1. tetragonal GeO2, (N_O–Si_Ge) defect complex, charge 0, spin 1/2, about C2v symmetry, nucleus: O with 3 Ge at 1.87 to 1.92 Å, 2.72 Å from the atom with the most spin, mean of 4 alike: DD-PBE0 on HSE06 geometries a_iso(¹⁷O) -6.02 MHz, A_dip(¹⁷O) (A∥ = A_iso + 2A_dip) -3.01 MHz, ¹⁷O quadrupolar coupling constant CQ 7.86 MHz, atomic spin population (Voronoi partitioning) 0.016 electrons